r2SCAN+rVV10 gives RhLaSb (I41md) an electronic DOS at the Fermi energy of 0.50 per eV per atom.
r²SCAN gives BiPd2Ca6 (Immm) an electronic DOS at the Fermi energy of 0.58 per eV per atom.
r²SCAN predicts that Sr2Au3In4Ga (P-4m2) has an electronic DOS at the Fermi energy of 0.42 per eV per atom.
r²SCAN predicts that Sc2Ni9Sn (P4/mmm) has an electronic DOS at the Fermi energy of 0.72 per eV per atom.
r2SCAN+rVV10 predicts that Sn2InSb3 (I4/mmm) has an electronic DOS at the Fermi energy of 0.50 per eV per atom.
r²SCAN gives Nb3Ti5 (Pmm2) an electronic DOS at the Fermi energy of 1.14 per eV per atom.
r²SCAN predicts that Ti2SiSb3 (P-4m2) has an electronic DOS at the Fermi energy of 0.35 per eV per atom.
r2SCAN+rVV10 predicts that PdCaBa (Pmma) has an electronic DOS at the Fermi energy of 0.29 per eV per atom.
r²SCAN gives Bi3Zr12Hf (Pmmm) an electronic DOS at the Fermi energy of 1.21 per eV per atom.
r²SCAN predicts that Al3Zn7 (C2/m) has an electronic DOS at the Fermi energy of 0.28 per eV per atom.
r²SCAN predicts that InRh3Mg2 (P4/mmm) has an electronic DOS at the Fermi energy of 0.39 per eV per atom.
r²SCAN predicts that Heusler Cu2ZrAl (Fm-3m) has an electronic DOS at the Fermi energy of 0.30 per eV per atom.
r²SCAN gives Ga6MgCa (Pmm2) an electronic DOS at the Fermi energy of 0.31 per eV per atom.
r²SCAN gives Ni2YTe3 (P21/m) an electronic DOS at the Fermi energy of 0.77 per eV per atom.
r²SCAN predicts that Pd8Sb (I4/mmm) has an electronic DOS at the Fermi energy of 0.99 per eV per atom.
r²SCAN gives BaCoIrP2 (I-4m2) an electronic DOS at the Fermi energy of 0.56 per eV per atom.